CH3I adsorbed on Al/Rh-terminated RhAl(110) by rev-vdW-DF2 → shortest bond from adsorbate I to surface Rh 2.70 Å, C-H bond length within the adsorbate 1.09 Å, C-I bond length within the adsorbate 2.18 Å
SiClI<sub>3</sub> adsorption on Si-terminated MnP-type RhSi(011), axes ordered b < a < c by rev-vdW-DF2 (remark: some starts fell apart, so it may be short-lived) → shortest bond from adsorbate I to surface Rh 2.92 Å, Cl-Si bond length within the adsorbate 2.07 Å, longest Si-I bond length within the adsorbate 2.53 Å